Crystal	Space group	Case	Theory	Remark	Result
hexagonal PdBaO3 (10-10) surface	P6_3mc, hexagonal	4.9 Å film	PBEsol	-	ionization potential (IP) 3.52 eV
orthorhombic ordered In0.875Ga0.125P0.25As0.75	Pmm2, orthorhombic	neutral vacancy on the arsenic sublattice (V_As) (site 3 of 4), 32-atom cell	PBEsol	doubtful	M_tot per cell 0.481 μ_B; max. atomic spin moment ms 0.048 μ_B
monoclinic ZrTeS4	P2/m, monoclinic	sheet, 2 layers	optB86b-vdW	-	ionization potential (IP) 6.10 eV
triclinic SrPS4	P-1, triclinic	-	PET-MAD-S 1.6 (machine-learned potential)	-	incompressibility 23 GPa
orthorhombic AlTiO3	Pnma, orthorhombic	-	WC	doubtful: it includes the strain energy of another functional's geometry	E_f -3.00 eV per atom
tetragonal SnAg2BeS4 (100) surface	I-4, tetragonal	8.4 Å film	HISS	-	electron affinity (EA) 3.34 eV
rhombohedral Sn2Ni2Cu3Ag (11-20) surface	R-3m, rhombohedral	8.6 Å film	HSE06	-	vacuum work function 4.48 eV
monoclinic ScSeS (100) surface	P2_1, monoclinic	7.4 Å film	HSE06	doubtful: the cells may differ in a second way, such as a distortion that only some of them made, so their differences needn't come from the stated change	ionization potential (IP) 5.43 eV
tetragonal SnZnCu2S4	I-42m, tetragonal	scandium atom occupying a tin lattice site (Sc_Sn), 1 in 5	r2SCAN	-	cell parameter a 5.410 Å; unit-cell parameter c 10.82 Å; average of the 4 shortest interatomic distances from the doping site 2.451 Å; relative change in volume per atom -0.098 %
monoclinic GaZnFe4	C2/m, monoclinic	-	optB88-vdW	-	total magnetic moment per atom 1.49 μB per atom
tetragonal SnCuAg2Se4	I-42m, tetragonal	-	SevenNet-l3i5 (machine-learned potential)	-	lowest q = 0 optical phonon frequency ν_opt (minus sign if imaginary) 31.39 cm-1
trigonal HgCd5S3Se3	P3m1, trigonal	neutral vacancy on the sulfur sublattice (V_S) (site 3 of 3), 36-atom cell	PBEsol	-	computed largest eigenvalue gap in the neighborhood of the Fermi level 0.562 eV; computed HOMO-LUMO energy gap ΔEHL 0.562 eV
rhombohedral ScKSeTe	R3m, rhombohedral	-	MS2	-	mh* (harmonic average over directions) 0.368 m_0
Pt2Te	C2/m	-	HSE06	-	density of states within about 0.4 eV of the Fermi energy 0.370 states/eV per atom
orthorhombic Ge3C	Imm2, orthorhombic	-	AM05	doubtful: it includes the strain energy of another functional's geometry	E_f 0.67 eV per atom
monoclinic TlKMg2Cs2Te4	Cm, monoclinic	-	AM05	doubtful	mh* (harmonic average over directions) 0.712 m_0